{"formula": "rhombohedral ordered InP0.6As0.4", "sg": "R3m", "xc": "PET-OMat-S (machine-learned potential)", "cell volume per atom [Å^3/atom]": 28}